compound & space group & theory & average volume per atom [Å³ per atom] \\
\hline
BaCaAg2Te2F2 & P4mm & SevenNet-l3i5 (machine-learned potential) & 23.7 \\